| Formula | Symmetry | Case | Theory | Remark | Volume per atom [Å3/atom] |
|---|---|---|---|---|---|
| CoAg | P63/mmc, no. 194 | spins ferromagnetic | GGA-PBE | - | 15 |
| CdI2-type MnI2 | - | - | rev-vdW-DF2 | not the ground state | 33 |
| V3Mn3Sn2 | Pm, no. 6 | - | LDA | doubtful | 14 |
| Pb2Sn2O5Te | I422, no. 97 | at 2 GPa | GGA-PBEsol | - | 16 |